{"compound": "orthorhombic Sn3SiO8", "space_group": "Immm, no. 71", "method": "mTASK", "conduction-band effective mass [m₀]": 0.27}
{"compound": "rhombohedral Ti2GaC", "space_group": "R3m, no. 160", "method": "PBEsol", "bulk resistivity × MFP, directional mean [10⁻¹⁶ Ω m²]": 17.94, "product of resistivity and electron mean free path in the ab plane [10⁻¹⁶ Ω m²]": 12.69, "bulk resistivity × MFP, c direction [10⁻¹⁶ Ω m²]": 103.8, "Poisson's ratio νH in the Hill approximation": 0.200, "longitudinal wave speed cL in a polycrystal [km s⁻¹]": 7.345, "S-wave velocity of the polycrystalline material [km s⁻¹]": 4.496}
{"compound": "orthorhombic MgHfAg4", "space_group": "Cmmm, no. 65", "system": "external pressure of 6 GPa", "method": "r²SCAN+SOC", "V/N [Å3/atom]": 17}
{"compound": "Zr8AlGa", "space_group": "P4/m", "method": "PET-OMat-S (machine-learned potential)", "V/N [Å3/atom]": 22}
{"compound": "tetragonal In2GaBi3", "space_group": "I-4m2, no. 119", "method": "PBEsol", "DOS within ~0.2 eV of EF [states/eV per atom]": 0.125, "shear modulus (VRH average) [GPa]": 15.02, "polycrystalline Young's modulus (Hill) [GPa]": 39.76, "stiffness matrix element C11 [GPa]": 59.84, "stiffness matrix element C12 [GPa]": 21.77, "stiffness matrix element C13 [GPa]": 31.03}
{"compound": "cubic TiAgCuSn", "space_group": "F-43m, no. 216", "method": "PBEsol", "heat of formation [eV/atom]": 0.0}
{"compound": "tetragonal AuIn4AlSe8", "space_group": "P-42m, no. 111", "method": "PBEsol", "remark": "without LO-TO splitting", "highest-frequency Γ mode without LO–TO splitting [1/cm]": 354}
{"compound": "hexagonal HfNbCGa", "space_group": "P6_3mc, no. 186", "method": "PBEsol", "V/N [Å3/atom]": 15}
{"compound": "tetragonal PdPtAl4", "space_group": "P4/mmm, no. 123", "method": "LDA", "energy relative to the composition-weighted average of PdAl2 and PtAl2 in their Fm-3m forms [meV per atom]": 1.660}
{"compound": "tetragonal CaLaNi", "space_group": "I4mm, no. 107", "method": "PBEsol", "remark": "without LO-TO splitting", "highest-frequency Γ mode without LO–TO splitting [1/cm]": 174}
{"compound": "tetragonal Tl2AlH5", "space_group": "P4/mmm, no. 123", "method": "HSE12", "computed min. direct gap [eV]": 2.175, "directionally averaged hole effective mass (harmonic mean) [m₀]": 0.371}
{"compound": "trigonal Au3O", "space_group": "P-31m, no. 162", "method": "HSE06", "DOS within ~0.2 eV of EF [states/eV per atom]": 0.164}
{"compound": "orthorhombic Y2PdZnAl4", "space_group": "Amm2, no. 38", "method": "r²SCAN", "ρ(300 K) [micro-ohm cm]": 40}
{"compound": "orthorhombic Li2SiS3", "space_group": "Cmc2_1, no. 36", "system": "external pressure of 8 GPa", "method": "LDA", "V/N [Å3/atom]": 16}
{"compound": "cubic LuCu4In", "space_group": "F-43m, no. 216", "system": "+1.2% (001) biaxial strain", "method": "PBEsol", "remark": "without LO-TO splitting", "highest-frequency Γ mode without LO–TO splitting [1/cm]": 282}
{"compound": "orthorhombic BaBiS3", "space_group": "Imma, no. 74", "method": "r²SCAN", "V/N [Å3/atom]": 28}
{"compound": "orthorhombic Al2Ga2P2NSb", "space_group": "Pmm2, no. 25", "method": "vdW-DF3-opt1", "V/N [Å3/atom]": 19}
{"compound": "SiGeO4", "space_group": "Cc", "system": "+1.6% biaxial strain in the (001) plane", "method": "r²SCAN", "strain energy [meV per atom]": 1.657, "mean in-plane stress σ∥ (positive = tensile) [GPa]": 1.054}
{"compound": "tetragonal BeCdSn2P4", "space_group": "I-4, no. 82", "method": "PET-OMAD-S (machine-learned potential)", "remark": "without LO-TO splitting", "highest-frequency Γ mode without LO–TO splitting [1/cm]": 541}
{"compound": "rhombohedral Ti2Pd2GeSi", "space_group": "R3m, no. 160", "method": "PBEsol", "V/N [Å3/atom]": 17}
{"compound": "tetragonal Nb4VRu", "space_group": "P4/mmm, no. 123", "method": "PBEsol", "DOS within ~0.2 eV of EF [states/eV per atom]": 0.890, "shear modulus (VRH average) [GPa]": 53.00, "polycrystalline Young's modulus (Hill) [GPa]": 146.6, "stiffness matrix element C11 [GPa]": 298.2, "stiffness matrix element C12 [GPa]": 181.1, "stiffness matrix element C13 [GPa]": 151.5}
{"compound": "hexagonal ZrOsGe", "space_group": "P-62m, no. 189", "method": "PBEsol", "heat of formation [eV/atom]": -0.7}
{"compound": "rhombohedral GaAl4P5", "space_group": "R3m, no. 160", "method": "r²SCAN", "heat of formation [eV/atom]": -0.7}
{"compound": "Au2AgZn", "space_group": "P4/mmm", "system": "at 12 GPa", "method": "r²SCAN", "lattice parameter along the a axis [Å]": 2.900, "lattice parameter c [Å]": 7.284, "density ρ [g/cm^3]": 15.38, "average nearest-neighbour interatomic distance [Å]": 2.695, "shortest bond length from Au to its first coordination sphere [Å]": 2.645, "maximum first-shell bond length around gold [Å]": 2.900}
{"compound": "orthorhombic ZnVAlO4", "space_group": "Imma, no. 74", "method": "r²SCAN", "heat of formation [eV/atom]": -2.6}
{"compound": "BeO", "space_group": "Pm-3n", "system": "at 10 GPa", "method": "HSE06+BSE", "binding energy E_bind of the lowest momentum-direct exciton [eV]": 0.731, "lowest dipole-allowed exciton energy [eV]": 6.474, "real part of the complex refractive index at 589 nm with excitonic effects": 1.659, "experiment": "BeO (bromellite (wurtzite type), P63mc) at ambient pressure: refractive index = 1.719 (at 589 nm); BeO (wurtzite, P63mc) at ambient pressure: exciton binding energy = 175 meV"}
{"compound": "trigonal Pb2GeSSe5", "space_group": "P3m1, no. 156", "method": "LDA", "DOS within ~0.2 eV of EF [states/eV per atom]": 0.514}
{"compound": "rhombohedral ScCuAu3Sn", "space_group": "R3m, no. 160", "method": "PBEsol", "heat of formation [eV/atom]": -0.3}
{"compound": "Ruddlesden-Popper strontium orthotitanate", "system": "+4.5% shear, axes [100] and [001]", "method": "PET-OMat-S (machine-learned potential)", "strain energy [meV per atom]": 6.227, "shear stress [GPa]": 3.086}
{"compound": "orthorhombic Cd2Pb3S3Se2", "space_group": "Imm2, no. 44", "method": "PET-OMAD-S (machine-learned potential)", "heat of formation [eV/atom]": -0.4}
{"compound": "monoclinic Sr2CrNbO6", "space_group": "C2/m, no. 12", "system": "uniaxial strain ∥ [010]: +3%, transverse dimensions constant", "method": "PET-OMat-S+D3(BJ) (machine-learned potential)", "remark": "not the ground state; without LO-TO splitting", "highest-frequency Γ mode without LO–TO splitting [1/cm]": 783}
{"compound": "tetragonal Ag3PO4 (silver phosphate)", "space_group": "I-42m, no. 121", "method": "MS2", "heat of formation [eV/atom]": -1.1, "experiment": "Ag3PO4 (P-43n): formation enthalpy = -1005 kJ/mol (298 K)"}